Calculated properties

crystal  space group  system  theory  typical distance from Cl to the nearest Cl [Å]  typical distance from Cl to the nearest Si [Å]  typical distance from Cl to the nearest Ni [Å]  typical distance from Si to the nearest Si [Å]  typical distance from Si to the nearest Ni [Å]  typical distance from Ni to the nearest Ni [Å]
nickel monosilicide  No. 62  randomly distributed substitutional Cl on Si sites, concentration 12% on the silicon sublattice, 6.2 per 100 sites overall  PBEsol  3.13  2.91  2.24  2.64  2.27  2.60